Calculated properties

HSE06+D3 predicts that C₇H₇IN₂Te (P1̄) (at 2 GPa) has a lattice constant a of 5.657 Å, a lattice constant b of 9.117 Å, a lattice constant c of 8.783 Å, a density of 2.853 g/cm³, a mean distance to the nearest neighbour of 1.221 Å and a mean distance from the Te site to its first shell of neighbours of 2.081 Å.